SiC (No. 186), two-layer Shockley-type stacking fault with the Zhdanov sequence (6,2) on (0001), 4H polytype, Zhdanov symbol read towards the Si-terminated face, in-plane biaxial strain of −2% (compressive) by PBEsol on r²SCAN geometries -> step in an electron's potential energy across the fault (going towards the cation face) -0.208 eV